DFT results

formula & system & functional & remark & energy difference between the reversed and initial states at fixed dopant positions [meV per formula unit] & ½ΔP on switching, c-axis component [μC/cm2] \\
\hline
charge-compensated Ga/Sc co-doped polar orthorhombic Hf$_{0.5}$Zr$_{0.5}$O$_2$ (Pca2_1) with Ga on 3.12% and Sc on 3.12% of cation sites and vacancies on 1.56% of O sites & σ = 0, one Hf$_{15}$Zr$_{15}$GaScO$_{63}$ SQS supercell, coherent polarization reversal with polar/spacer layer exchange & GGA-PBEsol & not checked against measurements & 19.6 & 49.0 \\
Pca2₁ ZrO$_2$ with 6.25% Te on the cation sites & σ = 0, one Zr$_{30}$Te$_2$O$_{64}$ SQS supercell, coherent polarization reversal with polar/spacer layer exchange & GGA-PBEsol & not checked against measurements & 0.0 & 50.4 \\
polar orthorhombic (Pca21) ZrO2 with Sc on 6.25% of the cation sites and compensating vacancies on 1.56% of the O sites & (001) film at +2% biaxial strain, one quasi-random Zr30Sc2O63 cell, uniform polarization reversal through the tetragonal structure & r²SCAN & not checked against measurements; the tetragonal structure is no minimum here, so the path may pass by others & 5.1 & 39.6 \\
Pca2₁ ZrO$_2$ with 6.25% Ti on the cation sites & biaxially strained (+2%) (001) film, single Zr$_{30}$Ti$_2$O$_{64}$ SQS, coherent polarization reversal through the tetragonal structure & r²SCAN & not checked against measurements; the tetragonal structure is no minimum here, so the path may pass by others & 3.9 & 37.8 \\